First-principles data

crystal & system & functional & remark & result \\
\hline
bare monoclinic HfO2(-111) & surface Hf atom (bonded to 6 O, and to F of the adsorbate; 0.8 Å below the adsorbate-free surface's top heavy atom) beside intact adsorbed MoF6, coverage 0.76 per nm² & HSE06 ΔSCF on r²SCAN+rVV10 geometries & its lab check passed, but had no case like this; its calibration, in a metal, may not carry over; at best metastable, as a reacted form is lower; less sure for a transition metal in a compound & Hf 4f7/2 binding energy (referenced to the vacuum level of the adsorbate-free surface, calibrated to one measured line) 21.51 eV \\
TiN(111), with a full layer of O in the places of the next N, and H on one O in three & Hf atom (bonded to 4 Br, and to O of the surface) of intact adsorbed HfBr4, coverage 1.08 per nm² & RPBE ΔSCF on r²SCAN+rVV10 geometries & its lab check passed, but had no case like this; an idealized termination; its calibration, in a metal, may not carry over; less sure for a transition metal in a compound & Hf 4f7/2 XPS peak position on a Fermi-referenced binding-energy scale calibrated with one measured line 16.58 eV \\
GaN(10-10) (clean surface) & Hf atom (in Cl3Hf; bonded to 3 Cl, and to 2 N and Ga of the surface) of the adsorbed product of the step HfCl4 → HfCl3* + Cl*, surface concentration Γ = 1.01 nm⁻² & r²SCAN ΔSCF on r²SCAN+rVV10 geometries & its lab check passed, but had no case like this; its calibration, in a metal, may not carry over; the product may have lower forms; less sure, as electrons probably drifted into a level that the hole pulls down; less sure for a transition metal in a compound & Hf 4f7/2 binding energy (referenced to the vacuum level of the adsorbate-free surface, calibrated to one measured line) 22.09 eV \\
amorphous SiO2 with 4.1 OH groups/nm² & Hf atom (in C9H24HfN3; bonded to 3 N, and to O of the surface) of the adsorbed product of the step O-H* + Hf(NEtMe)4 → O-Hf(NEtMe)3* + HNEtMe, surface concentration Γ = 0.69 nm⁻² & HSE06 ΔSCF on r²SCAN+rVV10 geometries & its lab check passed, but had no case like this; one small patch, and a learned potential made the glass; the surface is metastable, as it has a lower form; its calibration, in a metal, may not carry over; the product may have lower forms; less sure for a transition metal in a compound & Hf 4f7/2 binding energy (referenced to the vacuum level of the adsorbate-free surface, calibrated to one measured line) 21.20 eV \\
(0001) surface of β-Si3N4 with NH2 and NH coverages of 6.0 and 6.0 nm⁻² & Hf atom (bonded to 4 Br, and to N of the surface) of intact adsorbed HfBr4, surface concentration Γ = 0.67 nm⁻² & r²SCAN ΔSCF on r²SCAN+rVV10 geometries & its lab check passed, but had no case like this; its calibration, in a metal, may not carry over; less sure, as electrons probably drifted into a level that the hole pulls down; less sure for a transition metal in a compound & Hf 4f7/2 binding energy (referenced to the vacuum level of the adsorbate-free surface, calibrated to one measured line) 21.32 eV \\
O-covered Mo(110) (0.50 ML, threefold sites, 2×1) & Hf atom (bonded to 12 C) of intact adsorbed HfCp2Me2, surface concentration Γ = 0.89 nm⁻² & r²SCAN ΔSCF on r²SCAN+rVV10 geometries & its lab check passed, but had no case like this; its calibration, in a metal, may not carry over; at best metastable, as a reacted form is lower; less sure for a transition metal in a compound & Hf 4f7/2 XPS peak position on a Fermi-referenced binding-energy scale calibrated with one measured line 15.92 eV \\
GaAs(110) (clean surface) & Hf atom (in C6H18HfN3; bonded to 3 N, and to 2 As of the surface) of the adsorbed product of the step Hf(NMe2)4 → Hf(NMe2)3* + NMe2*, surface concentration Γ = 0.74 nm⁻² & PBEsol ΔSCF on r²SCAN+rVV10 geometries & its lab check passed, but had no case like this; its calibration, in a metal, may not carry over; the product may have lower forms; less sure, as electrons probably drifted into a level that the hole pulls down; less sure for a transition metal in a compound & Hf 4f7/2 binding energy (referenced to the vacuum level of the adsorbate-free surface, calibrated to one measured line) 20.51 eV \\
AlN(10-10) (clean surface) & Hf atom (in C6H18HfN3; bonded to 3 N, and to 2 N of the surface) of the adsorbed product of the step Hf(NMe2)4 → Hf(NMe2)3* + NMe2*, surface concentration Γ = 1.08 nm⁻² & HSE06 ΔSCF on r²SCAN+rVV10 geometries & its lab check passed, but had no case like this; its calibration, in a metal, may not carry over; the product may have lower forms; less sure for a transition metal in a compound & Hf 4f7/2 binding energy (referenced to the vacuum level of the adsorbate-free surface, calibrated to one measured line) 21.11 eV \\
hydroxylated α-Al2O3(0001) (15.3 bridging OH/nm²) & Hf atom (in H2HfO2; bonded to 2 O, and to 3 O of the surface) of the adsorbed product of the step O-H* + O-Hf(OH)3* → (O)2Hf(OH)2* + H2O (earlier: HfCl4 binds at O-H and loses Cl as HCl, then H2O replaces the grafted group's Cl with OH, releasing HCl (three times)), surface concentration Γ = 0.73 nm⁻² & PBEsol ΔSCF on r²SCAN+rVV10 geometries & its lab check passed, but had no case like this; its calibration, in a metal, may not carry over; the product may have lower forms; less sure for a transition metal in a compound & Hf 4f7/2 binding energy (referenced to the vacuum level of the adsorbate-free surface, calibrated to one measured line) 19.83 eV \\
adsorbate-free Co(0001) & Hf atom (bonded to 4 Cl, and to 3 Co of the surface) of intact adsorbed HfCl4, surface concentration Γ = 1.19 nm⁻² & r²SCAN ΔSCF on r²SCAN+rVV10 geometries & its lab check passed, but had no case like this; its calibration, in a metal, may not carry over; about the mean of a spin-split line; less sure for a transition metal in a compound & Hf 4f7/2 XPS peak position on a Fermi-referenced binding-energy scale calibrated with one measured line 15.63 eV \\
hydroxylated β-Ga2O3(010), with 5.8 terminal OH and 5.8 bridging OH per nm² & Hf atom (in Cl3Hf; bonded to 3 Cl, and to 3 O of the surface) of the adsorbed product of the step O-H* + HfCl4 → O-HfCl3* + HCl, coverage 0.73 per nm² & r²SCAN ΔSCF on r²SCAN+rVV10 geometries & its lab check passed, but had no case like this; its calibration, in a metal, may not carry over; the product may have lower forms; less sure for a transition metal in a compound & Hf 4f7/2 binding energy (referenced to the vacuum level of the adsorbate-free surface, calibrated to one measured line) 22.39 eV \\
bare monoclinic ZrO2(-111) & Hf atom (bonded to 4 Cl, and to 2 O of the surface) of intact adsorbed HfCl4, coverage 0.75 per nm² & r²SCAN ΔSCF on r²SCAN+rVV10 geometries & its lab check passed, but had no case like this; partly dissociated, with a bond stretched by over 18%; its calibration, in a metal, may not carry over; less sure for a transition metal in a compound & Hf 4f7/2 binding energy (referenced to the vacuum level of the adsorbate-free surface, calibrated to one measured line) 22.10 eV \\
MgO(111) after surface hydroxylation, with 13.1 OH/nm² in bridging positions & Hf atom (bonded to 4 Cl, and to 3 O of the surface) of intact adsorbed HfCl4, surface concentration Γ = 1.09 nm⁻² & PBEsol ΔSCF on r²SCAN+rVV10 geometries & its lab check passed, but had no case like this; its calibration, in a metal, may not carry over; less sure for a transition metal in a compound & Hf 4f7/2 binding energy (referenced to the vacuum level of the adsorbate-free surface, calibrated to one measured line) 19.46 eV \\
hydroxylated hexagonal La2O3(0001), with 10.0 OH per nm² & Hf atom (in C6H18HfN3; bonded to 3 N, and to 3 O of the surface) of the adsorbed product of the step O-H* + Hf(NMe2)4 → O-Hf(NMe2)3* + HNMe2, coverage 0.83 per nm² & HSE06 ΔSCF on r²SCAN+rVV10 geometries & its lab check passed, but had no case like this; one of several forms of this termination; the surface is metastable, as it has a lower form; its calibration, in a metal, may not carry over; the product may have lower forms; a little less sure, as it converged slowly; less sure for a transition metal in a compound & Hf 4f7/2 binding energy (referenced to the vacuum level of the adsorbate-free surface, calibrated to one measured line) 18.68 eV \\
bare a-InGaZnO4 & Hf atom (bonded to 4 Cl, and to 2 O of the surface) of intact adsorbed HfCl4, surface concentration Γ = 0.86 nm⁻² & PBEsol ΔSCF on r²SCAN+rVV10 geometries & its lab check passed, but had no case like this; one small patch, and a learned potential made the glass; its calibration, in a metal, may not carry over; less sure for a transition metal in a compound & Hf 4f7/2 binding energy (referenced to the vacuum level of the adsorbate-free surface, calibrated to one measured line) 22.66 eV \\
Si(100)-(2×1):H with H–Si–Si–H dimers & Hf atom (in C3H9HfO3; bonded to 3 O, and to Si of the surface) of the adsorbed product of the step Si-H* + Hf(OMe)4 → Si-Hf(OMe)3* + MeOH, surface concentration Γ = 0.85 nm⁻² & r²SCAN ΔSCF on r²SCAN+rVV10 geometries & its lab check passed, but had no case like this; its calibration, in a metal, may not carry over; the product may have lower forms; less sure, as electrons probably drifted into a level that the hole pulls down; less sure for a transition metal in a compound & Hf 4f7/2 binding energy (referenced to the vacuum level of the adsorbate-free surface, calibrated to one measured line) 20.85 eV \\